First-principles data

According to r2SCAN+rVV10, Hf3Ni4Zn2 (space group C2/m, no. 12) has a D(E) averaged from about 0.2 eV below to about 0.2 eV above E_F of 0.638 states/eV per atom. According to HSE12s, Ba2TaO4 (space group I4/mmm) (+0.8% uniaxial strain along [001]) has a D(E) averaged from about 0.2 eV below to about 0.2 eV above E_F of 0.253 states/eV per atom, an energy relative to the unstrained structure of 0.523 meV per atom and a tension-positive uniaxial stress of 1.414 GPa.